Task: estimate the r2SCAN meta-GGA result for the (101) surface of RhTa7Nb7ReO40 [Cm] (remark: may be polar).
Answer: surface formation energy 0.74 J/m²

Q: What does r2SCAN meta-GGA give for the (010) surface plane of B₁₃C₂Na [No. 74] (remark: may be polar)?
A: The surface formation energy is 2.45 J/m².

Q: What does r²SCAN+rVV10 give for the (10-17) surface of Sr6Ca2As2Te5 [R-3m]?
A: The surface formation energy is 0.66 J/m².

Q: What does r2SCAN meta-GGA give for the (010) surface plane of BiGaO₃ [No. 36]?
A: The surface formation energy is 0.65 J/m².

Q: What does r2SCAN meta-GGA give for the (001) surface plane of PtSbSi [No. 61]?
A: The surface formation energy is 0.99 J/m².

Q: What does r2SCAN meta-GGA give for the (001) surface plane of CaNb₂O₄ [No. 63]?
A: The surface formation energy is 1.19 J/m².

Q: What does r2SCAN meta-GGA give for the (110) surface plane of AlLaNO₅SrTa [No. 44] (remark: may be polar)?
A: The surface formation energy is 1.61 J/m².

Q: What does r2SCAN meta-GGA give for the (101̄0) surface plane of Ca₁₁Ga₂Li₂Mg₂₁O₃₆ [No. 156] (remark: may be polar)?
A: The surface formation energy is 1.92 J/m².

Q: What does r2SCAN meta-GGA give for the (101̄7) surface plane of Co₃GaSc₂ [No. 166]?
A: The surface formation energy is 1.85 J/m².

Q: What does r2SCAN meta-GGA give for the (110) surface of Zn2AlPN4 [Pc] (remark: may be polar)?
A: The surface formation energy is 1.80 J/m².

Q: What does r2SCAN meta-GGA give for the (111) surface plane of GdPd₆Sn [No. 225]?
A: The surface formation energy is 1.29 J/m².

Task: estimate the r2SCAN meta-GGA result for the (001) surface plane of O₇Ta₂Ti [No. 2].
Answer: surface formation energy 0.65 J/m²

Task: estimate the r2SCAN meta-GGA result for the (0001) surface of Tl3Zr6N4 [P63/mmc].
Answer: surface formation energy 0.41 J/m²

Task: estimate the DFT (PBEsol) result for the (202̄1) surface plane of C14 Al₂Hf.
Answer: surface formation energy 1.79 J/m²

Task: estimate the r2SCAN meta-GGA result for the (010) surface of Hf3Pt3CuInSn2 [Imm2].
Answer: surface formation energy 1.73 J/m²

Task: estimate the r2SCAN meta-GGA result for the (112̄2) surface plane of Lu₂O₆S₇Th₂Zn₆ [No. 156].
Answer: surface formation energy 0.82 J/m²